First-principles data

monoclinic CdI$_4$Nb [C2/m]
functional: r2SCAN+D3(BJ)
formation enthalpy: -0.66 eV/atom

tetragonal AgCd [P4/nmm]
functional: rev-vdW-DF2
formation enthalpy: -0.03 eV/atom
experiment: AgCd (Pm-3m): formation enthalpy -10.9 kJ/mol (298 K)

cubic CaIr$_4$Y [F$\bar{4}$3m], +2% biaxial strain in the (001) plane
functional: HISS
remark: doubtful: the cell isn't fully relaxed
lowest q = 0 optical phonon frequency ν$_{opt}$ (minus sign if imaginary): -53.75 cm-1

HfTi2AlB [P4/mmm]
functional: LDA
remark: without LO-TO splitting
maximum zone-center phonon frequency (no LO-TO splitting): 719 cm-1